compound; symmetry; theory; remark; enthalpy of mixing ΔH_mix from the P2/m end members Co3ZnF8 and Mn3ZnF8 [meV/atom]
MnCo2ZnF8; Pm; HSEsol; doubtful: it includes the strain energy of another functional's geometry; 1.955